vdW-DF2 gives trifluoroacetylacetone (enol) adsorbed on bare cubic TaN(100), distorted (coverage 0.65 per nm², intact) (remark: the thin slab distorts; the surface is metastable, as it has a lower form) a closest bonding distance of adsorbate O to surface Ta of 2.07 Å.